hexane adsorbed on bare Cu(111), adsorbed without dissociation, 0.67/nm² by rev-vdW-DF2 (remark: the same calculation in r2SCAN+rVV10 missed its lab check) -> adsorption energy, negative when adsorption is favourable -0.59 eV
anatase TiO2 with 2 Ti replaced by Ge in a supercell of 8 formula units, one special quasirandom structure, stress-free, space group C2/m, axes of the ideal anatase cell ordered a ≤ b by PBEsol (remark: the same calculation in PBEsol on the r2SCAN+rVV10 structure missed its lab check) -> optical dielectric constant ε_opt (E ∥ a) 6.05, bb component of the electronic dielectric tensor 6.02, optical dielectric constant along the c axis 5.81
RuCp2 adsorbed on Ru(10-11) by rev-vdW-DF2 -> closest C(ads)–Ru(surf) contact 2.28 Å, largest Ru-C bond length inside the adsorbate 2.24 Å, longest C-C bond length in the adsorbate 1.48 Å
the gas-phase dissociation AlH2(NiPr2) → AlH2 + NiPr2 by r2SCAN-D4//ωB97X-D3(BJ) (remark: not checked against measurements) -> bond dissociation energy D_0 3.67 eV
amorphous Ga-Zn-O with Ga:Zn = 1:5, O atom (bonded to 4 Zn; 3.65 Å from the defect) at interstitial H (charge -1; as a hydroxyl; nearest metals Zn at 2.5 Å, Zn at 2.5 Å, Zn at 2.6 Å, Zn at 2.6 Å and Zn at 3.1 Å) by r2SCAN (remark: not checked against measurements; a learned potential made the glass; metals trap two of the electrons, and in HSE06 such forms are almost never as stable as charge +1; includes a lasting rearrangement of the glass; without the cell's charged background, about 0.2 eV higher per unit of positive charge; with the core hole its sign may differ) -> O 1s XPS binding energy shift (initial-state approximation) referenced to the mean of all O sites in the defect-free film -0.29 eV, initial-state contribution to the O 1s binding energy shift, referenced to the same atom with no defect present 0.09 eV
t-Hf0.5Zr0.5O2:B (P42/nmc) with 12.5% B on the cation sublattice and 3.12% charge-compensating V_O on the O sublattice, zero external stress, random alloy modelled by one Hf14Zr14B4O62 SQS by r2SCAN+rVV10 (remark: the tetragonal cell is distorted, and is tetragonal only on average) -> cell volume divided by the number of cation sites 32.56 Å³
clean Si(100)-p(2×2) with buckled dimers, one impact of a neutral 35 eV Ar atom, incidence: normal, aim offset: 0.1 Å from the highest Si, impact parameters: 0.10 Å (Si, top) and 1.82 Å (Si, 1.4 Å below top), slab: 0 K, depth origin: highest host atom (negative = above) by r2SCAN molecular dynamics (remark: one trajectory, not a mean) -> ΔE_pot(t = 81.6 fs) 17.34 eV, ΔE_pot(t = 162.9 fs) 21.99 eV, ΔE_pot(t = 240 fs) 18.02 eV, ΔE_pot(t = 296.8 fs) 16.23 eV, ΔE_pot(t = 350.8 fs) 14.51 eV, ΔE_pot(t = 392.8 fs) 13.00 eV
gaseous germanium tetrafluoride (GeF4), F atom (bonded to Ge; one of 4 alike), free gas-phase molecule by r2SCAN on r2SCAN+rVV10 geometries -> ground-state partial charge on F from Bader analysis -0.67 e, atoms-in-molecules (AIM) charge on F with the core vacancy present and its charge counted 0.07 e